Calculated properties

unpassivated silicon (100) in the p(2×2) tilted-dimer structure, surface Si atom (bonded to 4 Si, and to Hf of the adsorbate; 1.5 Å below the adsorbate-free surface's top heavy atom) beside the adsorbed product of the step HfCp(NMe2)3 → Hf(C5H5)(NMe2)2* + NMe2*, 0.85 nm⁻² coverage | r2SCAN+rVV10 (remark: the product may have lower forms) | shortest bond length Si-Si 2.36 Å | longest bond length Si-Si 2.39 Å | bond length Si-Hf (to the adsorbate) 3.25 Å